{"compound": "Cu₂HfSe₃(20-1) surface", "space_group": "C2/m, monoclinic", "method": "r2SCAN+rVV10", "surface energy [J/m2]": 0.38}
{"compound": "Be15VO16", "space_group": "P1", "system": "(121) surface", "method": "r2SCAN meta-GGA", "surface energy [J/m2]": 1.25}
{"compound": "TaTe₅(021) surface", "space_group": "Cmcm, orthorhombic", "method": "vdW-DF-cx", "surface energy [J/m2]": 0.26}
{"compound": "YMg₂Au₃(10-14) surface", "space_group": "P-3m1, trigonal", "method": "r2SCAN meta-GGA", "surface energy [J/m2]": 0.96}
{"compound": "Ag₂P₃(110) surface", "space_group": "C2/m, monoclinic", "method": "r2SCAN meta-GGA", "surface energy [J/m2]": 0.72}
{"compound": "SrPtIn4", "space_group": "Cmcm", "system": "(010) surface", "method": "r2SCAN meta-GGA", "surface energy [J/m2]": 0.79}
{"compound": "CaZn2As2", "space_group": "P-3m1", "system": "(0001) surface", "method": "r2SCAN+rVV10", "surface energy [J/m2]": 0.67}
{"compound": "NbBe", "space_group": "Pm-3m", "system": "(100) surface", "method": "r2SCAN+rVV10", "surface energy [J/m2]": 2.55}